When MoOI₃ adspecies on the Si termination of tetragonal MoSi₂(112) is calculated with rev-vdW-DF2 (remark: some starts fell apart, so it may be short-lived), the Mo-O bond length within the adsorbate is 2.38 Å.